With HSE06, we obtain for Be on Al's site next to Be on Al's site in wurtzite AlN [P63mc] (charge -1, spin 1/2, about Cs symmetry, nucleus: N with 1 Be at 1.71 Å and 3 Al at 1.88 Å, 3.22 Å from the atom with the most spin) a principal ¹⁴N hyperfine value (smallest in size) of 0.74 MHz, a principal ¹⁴N hyperfine value (middle in size) of 0.75 MHz, a principal ¹⁴N hyperfine value (largest in size) of 4.00 MHz and a core-polarization part of the isotropic ¹⁴N hyperfine coupling of -0.94 MHz.